With LAK on r2SCAN geometries, we obtain for an In atom (with a share of the trapped electrons; neighbours O at 2.09, 2.16, 2.18 and 2.19 Å; nearest metal Ga at 2.88 Å; 1.9 Å from the defect) at an O vacancy (charge 0; the missing O was bonded to 2 In, 1 Ga and 1 Zn; nearest metals Ga at 1.6 Å, In at 1.9 Å, Zn at 2.0 Å, In at 2.3 Å and In at 3.6 Å) in amorphous phase of InGaZnO4 (270 K/ps quench) (remark: such values missed their lab check, which had only other elements; a learned potential made the glass) an indium-115 quadrupolar coupling C_Q of 139 MHz and an asymmetry parameter η of the electric field gradient tensor of 0.83.